Computed values

crystal; system; method; remark; result
a-SiO2 with a surface OH coverage of 4.1 per nm²; "reaction O-H* + RuCp2 → O-Ru(C5H5)* + CpH (RuCp2 = bis(cyclopentadienyl)ruthenium) at a full inhibitor layer of bis(dimethylamino)dimethylsilane (bound by SiMe2(NMe2)2 + H* → SiC4H12N* + C2H7N; 2.1 per nm²), 1.45 nm² surface unit cell"; r2SCAN+rVV10; "not checked against measurements; an unconfirmed saddle; one patch of a glass that a learned potential made; the slab has a lower form"; "TS energy relative to separated reactants 1.72 eV; reaction barrier from the adsorbed state 2.44 eV; ΔETS, inhibited minus uninhibited surface, each at its best site 1.13 eV"
amorphous Si3N4 with 4.3 NH2 and 4.3 NH per nm²; "reaction [C5H7O2]* + Mo(cht)(CO)3 → [C5H7O2]Mo(cht)(CO)2* + CO (Mo(cht)(CO)3 = tricarbonyl(cycloheptatriene)molybdenum) at a full inhibitor layer of acetylacetone (enol) (bound by Hacac + NH2* → C5H7O2* + NH3; 3.4 per nm²), less one molecule per cell,, 1.16 nm² cell"; rev-vdW-DF2//r2SCAN+rVV10; "not checked against measurements; an unconfirmed saddle; its edge-sharing tetrahedra may be unusually reactive; one patch of a glass that a learned potential made; the slab has a lower form"; "TS energy relative to separated reactants 0.83 eV; reaction barrier from the adsorbed state 1.53 eV"
clean Ru(0001) surface; "reaction [C2H3O2]* + RuCp2 → C5H5* + [C2H3O2]Ru(C5H5)* (RuCp2 = bis(cyclopentadienyl)ruthenium) at a full inhibitor layer of acetic acid (bound by AcOH → C2H3O2* + ½ H2; 7.6 per nm²), 1.57 nm² surface unit cell"; optB88-vdW//r2SCAN+rVV10; "not checked against measurements; from a constrained structure, not a true saddle"; "TS energy relative to separated reactants 5.77 eV; reaction barrier from the adsorbed state 6.24 eV"
amorphous Al2O3 with 7.2 OH per nm²; "reaction WF6 → WF5* + F* at a full inhibitor layer of bis(dimethylamino)dimethylsilane (bound by SiMe2(NMe2)2 + H* → SiC4H12N* + C2H7N; 1.8 per nm²), less one molecule per cell,, 1.11 nm² cell"; rev-vdW-DF2//r2SCAN+rVV10; "not checked against measurements; one patch of a glass that a learned potential made; other bonds change too; the slab has a lower form; the top may be a constrained point on the way into the layer"; "TS energy relative to separated reactants -0.12 eV; ΔETS, inhibited minus uninhibited surface, each at its best site 0.98 eV"
a-HfO2 with a surface OH coverage of 6.7 per nm²; "reaction Hf(NMe2)4 → HfC8H24N4(H)* (in which the surface's O-H bond parts, with what it took from the surface in brackets; Hf(NMe2)4 = tetrakis(dimethylamido)hafnium) at a full inhibitor layer of trimethoxy(phenyl)silane (bound by SiPh(OMe)3 + H* → SiC8H11O2* + CH4O; 2.5 per nm²), 1.19 nm² surface unit cell"; HSE06-D3(BJ)//r2SCAN+rVV10; "not checked against measurements; a surface atom is drawn up, over an unknown barrier; an unconfirmed saddle; one patch of a glass that a learned potential made"; "TS energy relative to separated reactants 0.91 eV; reaction barrier from the adsorbed state 1.78 eV; ΔETS, inhibited minus uninhibited surface, each at its best site 3.38 eV"